DFT results

- SrYAu₂Zn₂ (P3̄m1): PET-OMat-S (machine-learned potential) volume per atom 23.4 Å³/atom
- B19 MoRh (Pmma), uniaxial strain ε = +1.2% along [010]: HSE06 volume per atom 14.3 Å³/atom
- TiFeIrGa (F4̄3m): HSE06 volume per atom 13.2 Å³/atom
- Cd₃HgS₄ (P4̄3m): Stillinger-Weber (force field) volume per atom 24.9 Å³/atom
- HfTiMnCo (P4mm): PET-OMat-S (machine-learned potential) volume per atom 14.4 Å³/atom
- ScHfIrPd (F4̄3m): MACE-MPA-0 (machine-learned potential) volume per atom 17.7 Å³/atom
- HfCuSn (P6̄m2): PBEsol volume per atom 18.0 Å³/atom
- Ca₂AgIn (Fm3̄m): r²SCAN+SOC volume per atom 26.7 Å³/atom
- Hf3TiZr4N2 (Fmmm): HSE12 volume per atom 18.0 Å³/atom
- AlLaRu₂Ge₂ (P4mm): HSE06 volume per atom 19.4 Å³/atom
- Sr2InRh3O8 (R3m): PBEsol volume per atom 14.0 Å³/atom
- Cs₂MgBr₄ (I4/mmm): vdW-DF-C09 volume per atom 35.6 Å³/atom
- Sc₄Zn₃AgSn₄ (Imm2): r²SCAN+D3(BJ) volume per atom 19.7 Å³/atom
- PtZn₂In (I4̄m2): HSEsol+SOC volume per atom 15.6 Å³/atom
- SrCaNCl (P6₃mc): r²SCAN+D4 volume per atom 20.8 Å³/atom
- Ti₂VC₂Si (P3m1): HSE06 volume per atom 11.2 Å³/atom